According to optB86b-vdW on r2SCAN geometries, Os diffusion via vacancies in Al₂Au (Fm3̄m, No. 225) (substituting for Al, as a complex with a vacant Al site) (remark: not checked against measurements; activation energies built on it missed their lab check) has an activation energy for migration in three dimensions of 2.32 eV and a maximum saddle-point energy of the dopant-moving jumps, with the lowest dopant–vacancy pair as zero of 2.32 eV. At the PBEsol level, diffusion of the pair of substitutional S and a vacancy on Al sites along the Σ3 (112)[1-10] symmetric tilt grain boundary in L12 Al3Sc (remark: not checked against measurements) shows a migration barrier along [11̄0] of 1.41 eV, a migration barrier along [111̄] of 1.75 eV, a migration barrier along the easiest direction, referenced to bulk of 0.06 eV and a migration barrier in the easiest direction minus the bulk's, plus the segregation energy of -1.63 eV. According to r2SCAN, Bi diffusion via vacancies in Al₃Ni₂ (P3̄m1, No. 164) (Bi substituting for Ni together with an Ni vacancy as the initial state, whose lowest-energy solute-vacancy complex places Bi on an Al site) (remark: not checked against measurements; an upper bound; activation energies built on it missed their lab check) has an in-plane migration barrier, (001) plane of 3.29 eV, an upper limit on the migration energy for diffusion in all three dimensions of 3.92 eV and a maximum saddle-point energy of the dopant-moving jumps, with the lowest dopant–vacancy pair as zero of 2.93 eV. At the r2SCAN level, migration of the F_{O}–Vac_{O} pair in ZrSiO₄ (I4₁/amd, No. 141) (path: the lowest for long-range travel, charge +1) (remark: not checked against measurements) shows an activation energy for migration of 4.09 eV. At the RPBE level, migration of the Re_{Ta}–Vac_{Ta} pair in theta-TaN (path: the lowest for long-range travel within one plane) (remark: not checked against measurements) shows an activation energy for migration of 3.35 eV. At the RPBE on r2SCAN geometries level, Crᵢ diffusion in TiSi (Pnma, No. 62) (lattice constants b < c < a) (remark: not checked against measurements) shows a migration energy along [010] of 0.85 eV, an activation energy for migration in three dimensions of 1.27 eV and a formation energy of the highest transition state for Cr migration, referenced to bulk Cr of 4.66 eV. According to optB86b-vdW on r2SCAN geometries, Ca migration by the vacancy mechanism in Ti (P63/mmc) (on Ti's site, paired with a vacancy of Ti) (remark: not checked against measurements; a structure wasn't relaxed in its final electronic state) has an activation energy for migration in three dimensions of 0.88 eV, a maximum saddle-point energy of the dopant-moving jumps, with the lowest dopant–vacancy pair as zero of 0.88 eV and a vacancy–solute binding energy, positive for attraction of 0.65 eV. According to optB86b-vdW on r2SCAN geometries, Na migration by the vacancy mechanism in ZrSi2 (Cmcm) (on Si's site, paired with a vacancy of Si, axes c < a < b) (remark: not checked against measurements; activation energies built on it missed their lab check) has a migration energy along [100] of 1.04 eV, an in-plane (010) migration barrier, upper bound of 1.05 eV, an upper limit on the migration energy for diffusion in all three dimensions of 1.98 eV and a maximum saddle-point energy of the dopant-moving jumps, with the lowest dopant–vacancy pair as zero of 1.04 eV. At the PBEsol level, diffusion of the pair of substitutional Cl and a vacancy on Si sites in bulk C54 TiSi2 (remark: the same calculation in r2SCAN missed its lab check) shows a diffusion barrier of 1.19 eV. According to PBEsol on r2SCAN geometries, Ag migration by the vacancy mechanism in Ru2Al3 (I4/mmm) (on Ru's site, paired with a vacancy of Ru) (remark: not checked against measurements; an upper bound; activation energies built on it missed their lab check) has an in-plane migration barrier, (001) plane of 3.35 eV, an upper limit on the migration energy for diffusion in all three dimensions of 6.65 eV and a maximum saddle-point energy of the dopant-moving jumps, with the lowest dopant–vacancy pair as zero of 2.22 eV. At the RPBE on r2SCAN geometries level, Rhᵢ diffusion in HfC (Fm3̄m, No. 225) (remark: not checked against measurements) shows an activation energy for migration in three dimensions of 1.54 eV, a formation energy of the highest transition state for Rh migration, referenced to bulk Rh of 8.58 eV, a true interstitial energy above the ground-state configuration on a host lattice site of 1.02 eV and a diffusion barrier between interstitial sites, excluding paths that rest on a host atom's site of 0.53 eV. At the PBEsol on r2SCAN geometries level, Rh migration by the vacancy mechanism in Cu (Fm-3m) (on Cu's site, paired with a vacancy of Cu) (remark: not checked against measurements) shows an activation energy for migration in three dimensions of 1.29 eV, a maximum saddle-point energy of the dopant-moving jumps, with the lowest dopant–vacancy pair as zero of 1.29 eV and a vacancy–solute binding energy, positive for attraction of -0.01 eV.